Calculated properties

germanium (100)-(2×1) surface passivated with one SH and one H per dimer, SH groups in a line on one side of the dimer row, reaction S-H* + WF6 → S-WF5* + HF (first ligand exchange), 1.28 nm² cell; r2SCAN+rVV10; formed W-S bond length in the final state (FS) 2.28 Å